Calculated properties

monoclinic HfO2 in P2_1/c, No. 14, pair made of C replacing O and F at an interstitial site
functional: HSE06
remark: C_O–F_i can rearrange into a lower defect; the host may rearrange around F_i(0); F_i can rearrange into a lower defect
binding energy of the complex (neutral pair from neutral constituents, > 0 is attractive): 3.64 eV